Simulation summary

yttrium cadmium gold sulfide (YCd2AuS4) (space group P-3m1) by r2SCAN+rVV10 -> net moment 0.00 μB per atom
BaPb3Sn2 (space group P-3m1) by r2SCAN, from the optical spectrum -> plasma energy of the free electrons 5.51 eV